We ran LDA on GeO₄Ti(100) surface (P-42₁m, no. 113) (6.8 Å thick layer) (remark: doubtful: it includes the strain energy of another functional's geometry) and found that its γ_surf is 1.20 J/m².
We ran SevenNet-0 (machine-learned potential) on IrO₂(100) surface (P4₂/mnm, no. 136) (4.5 Å thick layer) and found that its γ_surf is 1.04 J/m².
When SiTi(010) surface (Cmmm, no. 65) (16.4 Å thick layer) is calculated with PBEsol, the γ_surf is 1.40 J/m².
When the (010) surface of Mg3CdO4 (C2/m) (4.6 Å film) is calculated with PBEsol (remark: doubtful: it includes the strain energy of another functional's geometry), the γ_surf is 2.23 J/m².